{"formula": "bare ruthenium(0001)", "case": "reaction RuO4 → RuO3* + O* at a full inhibitor layer of octylphosphonic acid (bound by OctPO3H2 → PC8H18O3* + ½ H2; 5.7 per nm²), 10 Pa gas pressure, 1.57 nm² cell", "xc": "transition-state theory on optB88-vdW//r2SCAN+rVV10", "remark": "not checked against measurements; from a constrained structure, not a true saddle; its electronic state is in doubt; the final products' energy is unknown; the top may be a constrained point on the way into the layer; with estimated vibrations", "log10 of the net turnover frequency in s⁻¹ at 150 °C, neglecting competing reactions": -25.9, "log10 of the net turnover frequency in s⁻¹ at 250 °C, neglecting competing reactions": -20.8, "log10 of the net turnover frequency in s⁻¹ at 350 °C, neglecting competing reactions": -17.3}
{"formula": "pristine TiN(100)", "case": "reaction [C6H6N]* + InMe3 → Me* + [C6H6N]InMe2* (InMe3 = trimethylindium) at a full inhibitor layer of aniline (bound by aniline → C6H6N* + ½ H2; 4.5 per nm²), less one molecule per cell,, 1.78 nm² supercell", "xc": "rev-vdW-DF2//r2SCAN+rVV10", "remark": "not checked against measurements", "apparent activation energy relative to the separated reactants [eV]": 0.41, "surface reaction barrier starting from the adsorbed state [eV]": 1.22, "reaction energy from the separated reactants to the adsorbed products [eV]": -0.28}
{"formula": "bare tungsten(110)", "case": "reaction Mo(cht)(CO)3 → C10H7MoO3* + H* (by C-H scission; Mo(cht)(CO)3 = tricarbonyl(cycloheptatriene)molybdenum) at a full inhibitor layer of aniline (bound by aniline → C6H6N* + ½ H2; 2.7 per nm²), 1.48 nm² supercell", "xc": "r2SCAN+rVV10", "remark": "not checked against measurements", "reaction energy from the separated reactants to the adsorbed products [eV]": -0.04}
{"formula": "bare copper(111)", "case": "HfCl4 adsorbed on a full inhibitor layer of 1-hexene (bound by BuCHCH2 → C6H11* + ½ H2; 2.7 per nm²), 10 Pa gas pressure, 1.48 nm² cell", "xc": "transition-state theory on r2SCAN+rVV10", "remark": "not checked against measurements; with estimated vibrations", "log10 of the equilibrium fractional coverage by the intact molecule at 250 °C, ignoring reactions": -7.4}
{"formula": "amorphous HfO2 with 6.7 OH per nm²", "case": "reaction [CH3S]* + HfCl4 → Cl* + [CH3S]HfCl3 at a full inhibitor layer of methanethiol (bound by MeSH + OH* → CH3S* + H2O; 3.3 per nm²), less one molecule per cell,, 1.19 nm² cell, gas at 10 Pa", "xc": "transition-state theory on optB88-vdW//r2SCAN+rVV10", "remark": "not checked against measurements; from a constrained structure, not a true saddle; one patch of a glass that a learned potential made; the true top may be higher; with estimated vibrations", "log10 of the rate constant from the adsorbed state in s⁻¹ at 250 °C": 5.8, "log10 of the reaction probability at 250 °C": -0.3}
{"formula": "a-Al2O3 (7.2 OH nm⁻²) holding the O-Ru(C5H5)* left by the reaction of bis(cyclopentadienyl)ruthenium with O-H*, which releases cyclopentadiene", "case": "H2 adsorbed, 10 Pa gas pressure, 1.11 nm² cell", "xc": "transition-state theory on optB88-vdW//r2SCAN+rVV10", "remark": "not checked against measurements; a bond of the adsorbed molecule is much longer than in the gas; one patch of a glass that a learned potential made; the slab has a lower form", "log10 of the equilibrium fractional coverage by the intact molecule at 250 °C, ignoring reactions": -10.2}
{"formula": "bare molybdenum(110)", "case": "reaction Mo(CO)6 → Mo(CO)5* + CO* at a full inhibitor layer of bis(dimethylamino)dimethylsilane (bound by SiMe2(NMe2)2 → SiC6H17N2* + ½ H2; 2.0 per nm²), 10 Pa gas pressure, 1.54 nm² cell", "xc": "transition-state theory on rev-vdW-DF2//r2SCAN+rVV10", "remark": "not checked against measurements; from a constrained structure, not a true saddle; the inhibitors move aside, over an unknown barrier; the top may be a constrained point on the way into the layer; with estimated vibrations", "log10 of the net turnover frequency in s⁻¹ at 150 °C, neglecting competing reactions": -8.7, "log10 of the net turnover frequency in s⁻¹ at 250 °C, neglecting competing reactions": -7.7, "log10 of the net turnover frequency in s⁻¹ at 350 °C, neglecting competing reactions": -6.9}
{"formula": "α-cristobalite SiO2(101) with 4.9 Cl per nm²", "case": "methoxo(methyl)bis(methylcyclopentadienyl)hafnium adsorbed, 1.63 nm² cell", "xc": "r2SCAN+rVV10", "adsorption-induced dipole moment per cell, positive if its positive end points away from the surface [e Å]": -0.25, "ΔZPE for adsorption [eV]": 0.02, "harmonic adsorption entropy at 250 °C and 1 bar [J/(mol K)]": -199}